Bi on P's site in zinc-blende InP (F-43m) was studied in HSE06, where its shortest Bi–In separation, defect charge +1 equals 2.77 Å, its Bi displacement from the ideal lattice site, charge state +1 equals 0.03 Å, its shortest Bi–In separation, defect charge 0 equals 2.76 Å and its Bi displacement from the ideal lattice site, charge state 0 equals 0.00 Å.